First-principles data

Calculations on SrAl2As2 [P63/mmc, no. 194] (temperature: 300, grain: 50) with Boltzmann equation in PET-MAD, on a structure that the potential relaxed and DFT didn't yield a mean lattice thermal conductivity in grains of 50 nm at 300 K by the Boltzmann equation in a learned potential of 5.51 W/(m K).